First-principles data

BaAgBi (space group #194), neutral Ag vacancy, periodic cell with 24 atoms by DFT-r2SCAN → average outward displacement of the defect's nearest neighbors -0.054 Å, maximum host-atom displacement Δr_max 0.054 Å
ordered Ga0.5Al1.5O3 (space group #146), neutral Al-on-Ga antisite, periodic cell with 40 atoms by DFT (LDA) → average outward displacement of the defect's nearest neighbors -0.050 Å, maximum host-atom displacement Δr_max 0.062 Å
ScV2N2Br (space group #187), neutral N vacancy, periodic cell with 24 atoms by DFT-PBEsol → average outward displacement of the defect's nearest neighbors 0.168 Å, maximum host-atom displacement Δr_max 0.171 Å
FeSi-type ruthenium monosilicide (space group #198), neutral Ru vacancy, periodic cell with 32 atoms by DFT-PBEsol → average outward displacement of the defect's nearest neighbors -0.065 Å, maximum host-atom displacement Δr_max 0.166 Å